First-principles data

Q: What does revPBE give for WMoS₂O₂ (space group Cmmm) (remark: doubtful: it includes the strain energy of another functional's geometry)?
A: The mixing enthalpy with respect to Cmmm WMoO₄ and Cmmm WMoS₄ is 136.8 meV/atom.